First-principles data

With r2SCAN+rVV10, we obtain for the reaction Al-N + HF → Al-F + H-N of one molecule with one Al-N bond in AlN glass (at one 1.99 Å bond picked as typical, with the attacked Al bonded to 4 N, and the leaving N to 4 Al at angles of 102°, 103° and 126° to the bond, in the product) (remark: a learned potential made the glass; other bonds change too; the molecule falls apart with no barrier) a partial charge of the attacked aluminum from Bader analysis of 2.43 e, a QTAIM charge of the leaving N atom of -1.96 e, a QTAIM charge of the molecule's F atom of -0.94 e and an AIM charge on the hydrogen atom being transferred of 0.30 e. With r2SCAN+rVV10, we obtain for the reaction Al-O + H2O → Al-OH + H-O of one molecule with one Al-O bond in Al₂O₃ glass (for one 1.95 Å Al–O linkage taken as typical, its attacked Al having 5 bonds to O and its outgoing O bridging 3 Al at 98° and 121° to the linkage, computed at the transition state) (remark: a learned potential made the glass; other bonds change too) a partial charge of the attacked aluminum from Bader analysis of 2.51 e, a QTAIM charge of the leaving O atom of -1.64 e, a QTAIM charge of the molecule's O atom of -1.45 e and an AIM charge on the hydrogen atom being transferred of 0.64 e. With r2SCAN+rVV10, we obtain for the reaction Al-O + NH3 → Al-NH2 + H-O of one molecule with one Al-O bond in amorphous Zr2Al2O7 (at one 1.85 Å bond picked as typical, with the attacked Al bonded to 6 O, and the leaving O to 2 Al and 1 Zr at angles of 111° and 114° to the bond, at the transition state) (remark: a learned potential made the glass; other bonds change too; the attacked bond doesn't fully break) a partial charge of the attacked aluminum from Bader analysis of 2.50 e, a QTAIM charge of the leaving O atom of -1.52 e, a QTAIM charge of the molecule's N atom of -1.66 e and an AIM charge on the hydrogen atom being transferred of 0.55 e. With r2SCAN+rVV10, we obtain for the reaction Al-O + H2O → Al-OH + H-O of one molecule with one Al-O bond in amorphous HfAl2O5 (at one 1.96 Å bond picked as typical, with the attacked Al bonded to 6 O, and the leaving O to 4 Al at angles of 92°, 102° and 166° to the bond, in the product) (remark: a learned potential made the glass; other bonds change too; the molecule falls apart with no barrier) a partial charge of the attacked aluminum from Bader analysis of 2.50 e, a QTAIM charge of the leaving O atom of -1.58 e, a QTAIM charge of the molecule's O atom of -1.52 e and an AIM charge on the hydrogen atom being transferred of 0.66 e.